free-standing Hf$_{0.5}$Zr$_{0.5}$O$_{2}$ slab (parent phase: antipolar orthorhombic Pbca, orientation: (201), cation layers: 8), 6 H$_{2}$O adsorbed on each side of the slab per 75 Å² cell, Hf and Zr on alternating planes, indexed to a 10.0 × 5.2 × 5.1 Å bulk cell by r2SCAN+rVV10 (remark: not checked against measurements; some molecules are loosely bound and turn easily; sensitive to the arrangement of H) → mean Bader charge of H2O bound to no cations (at the face with the higher vacuum level) 0.00 e, avg. bond length of H$_{2}$O bound to 1 cation (higher-E$_{vac}$ face) 2.30 Å, average partial charge (Bader) on H$_{2}$O attached to 1 cation on the face where the vacuum level is higher 0.01 e